{"compound": "Si", "space_group": "Fd-3m", "system": "ordered alloy with As on 1 of 8 Si sites, neutral Si7As cell of symmetry P-43m, in shear on (111) along [11-2], other stresses relaxed", "method": "r2SCAN", "strain energy (at 21% shear strain) [meV/atom]": 56.6, "strain energy (at 24.5% shear strain) [meV/atom]": 77.9, "strain energy (at 28% shear strain) [meV/atom]": 103.7, "strain energy (at 31.5% shear strain) [meV/atom]": 133.8, "strain energy (at 35% shear strain) [meV/atom]": 167.4, "strain energy (at 38.5% shear strain) [meV/atom]": 202.8}